At the PET-OMat-S (machine-learned potential) level, Mn2Pd3Au6 (C2/m) shows a modulus of rigidity (Hill average) of 39.18 GPa, a VRH Young's modulus of 106.9 GPa, a Hill-averaged Poisson ratio of 0.365, a v$_L$ (polycrystal) of 3.542 km/s, a speed of sound (shear waves, polycrystal) of 1.635 km/s and a Debye characteristic temperature from elastic data of 215.0 K.